K2NiSb2 [Cmcm] / r²SCAN+rVV10 / energy above hull (E_hull) 34 meV per atom / cohesive energy per atom 2.89 eV per atom / ρ_calc 4.16 g/cm3 / formation enthalpy with spin-orbit coupling -0.422 eV per atom
Ta3C2 [R-3m] / r²SCAN / average interband contribution to Im(ε) in the 800–2500 nm range 30
BiPoBr [P3m1] / r²SCAN+rVV10 shifted to the HSE06 gap / long-wavelength refractive index 3.41 / electronic contribution to the dielectric constant 11.6 / optical constant n at 589 nm 4.39 / static electronic birefringence 0.282 / birefringence value (Δn) at λ = 589 nm 0.825 / direct absorption edge (α = 1 μm⁻¹) 1.52 eV
YVRu2 [P4/mmm] / r²SCAN / partial DOS of Y 4d states at EF per eV and Y atom 0.45 / partial DOS of V 3d states at EF per eV and V atom 0.93 / partial DOS of Ru 4d states at EF per eV and Ru atom 0.46